| Compound | System | Functional | Remark | Result |
|---|---|---|---|---|
| O atom transfer from adsorbed WO$_{2}$I$_{2}$ to the Si-terminated (112) surface of tetragonal WSi$_{2}$, leaving WOI$_{2}$* | - | r²SCAN+rVV10//rev-vdW-DF2 | this method puts whole depositions too far uphill; the surface itself rearranges | ΔE$_{rxn}$ (species adsorbed separately) -0.47 eV |
| bare amorphous InGaZnO4 | surface O atom (bonded to Ga and In, and to Mg of the adsorbate; 0.1 Å below the adsorbate-free surface's top heavy atom) beside intact adsorbed MgCp2, coverage 0.86 per nm² | HSE06 ΔSCF on r²SCAN+rVV10 geometries | its lab check passed, but had no case like this; one small patch, and a learned potential made the glass; partly dissociated, with a bond stretched by over 18%; at best metastable, as a reacted form is lower | O 1s binding energy (referenced to the vacuum level of the adsorbate-free surface, calibrated to one measured line) 536.24 eV; binding energy offset of the oxygen 1s photoemission peak from the substrate's own peak 0.19 eV |
| atomic H adsorbed on Rh(111) precovered with 6.0 NH per nm² | 1.01 nm² cell | r²SCAN+rVV10//rev-vdW-DF2 | the same calculation in rev-vdW-DF2 missed its lab check on clean surfaces; the slab's lower magnetic state isn't used | formation energy referenced to gas-phase H$_{2}$ -0.54 eV; ΔΔE_ads vs. clean surface (positive = weaker binding) 0.09 eV |
| an interstitial O2 molecule in amorphous In-Zn oxide (In:Zn = 1:3) | - | DD-PBE0 | a learned potential made the glass; not checked against measurements, and a related check on crystals missed | (0/-2) transition level SD over void-adjacent sites 0.18 eV; (0/-1) transition level SD over void-adjacent sites 0.35 eV; (-1/-2) transition level SD over void-adjacent sites 0.14 eV |
| gas-phase dissociation ZnEt(OMe)⁻ → ZnEt⁻ + OCH3 | - | ωB97M-V//ωB97X-D3(BJ) | not checked against measurements; the ion is at best metastable | dissociation energy at 0 K 2.70 eV |
| amorphous multicomponent oxide with In, Ga and Zn cations in a mole ratio of 2:1:3 | Ga atom (neighbours O at 1.86, 1.91, 1.96, 1.99 and 2.02 Å; nearest metal Ga at 2.94 Å), defect-free, quenched sample 1 | LAK ΔSCF on r²SCAN geometries | not checked against measurements; a learned potential made the glass | Ga 2p core-level shift (CLS) from the mean Ga binding energy in the pristine film 0.04 eV |
| AlMeCl2 adsorbed on Si0.5Ge0.5(100)-(2×1), with one H on each dimer atom | coverage 0.82 per nm², intact | HSE06-D3//r²SCAN+rVV10 | not checked against measurements; one random arrangement of the alloy; counts from the monomer, though the vapour can be largely dimers | ΔE$_{ads}$ (negative means binding) -0.91 eV |
| removal of one neutral chlorine atom from AlCl3(NH3)⁺ in vacuum to leave AlCl2(NH3)⁺ | - | ωB97M-V//ωB97X-D3(BJ) | not checked against measurements | dissociation energy at 0 K 1.15 eV |
| Ta(NMe2)5 adsorbed on bare NiAl(110) | coverage 1.08 per nm², intact | r²SCAN+rVV10 | - | surface deformation energy 0.01 eV; adsorbate strain energy (distortion/interaction analysis) 0.07 eV; interaction energy between the deformed adsorbate and the deformed surface -0.94 eV; change in nonlocal dispersion energy on adsorption -0.78 eV |
| pyridine adsorbed on hydroxylated monoclinic HfO2(-111), with 2.3 terminal OH and 2.3 bridging OH per nm² | coverage 0.76 per nm², intact | RPA+rSE@PBEsol//r²SCAN+rVV10 | not checked against measurements | ΔE$_{ads}$ (negative means binding) -1.47 eV |
| SiCl$_{3}$I on the Si/Ti-terminated C54 TiSi$_{2}$(131) surface (a < b < c setting) | - | detailed balance with unit sticking on RPBE//rev-vdW-DF2 | the same calculation in rev-vdW-DF2 missed its lab check on binding energies; an adsorbate has partly split; some starts fell apart, so it may be short-lived | log₁₀ of the desorption rate coefficient in s⁻¹ at 200 °C 8.4; log₁₀ of the desorption rate coefficient in s⁻¹ at 300 °C 9.7; log₁₀ of the desorption rate coefficient in s⁻¹ at 400 °C 10.6 |
| bare Ru(0001) | reaction BuCN → C5H8N* + H* (by C-H scission; BuCN = pentanenitrile), 1.01 nm² cell | r²SCAN+rVV10 | - | net Bader charge of the reacting Ru atom at the TS 0.09 e; net Bader charge of the reacting C atom at the TS -0.13 e; net Bader charge of the reacting H atom at the TS -0.07 e |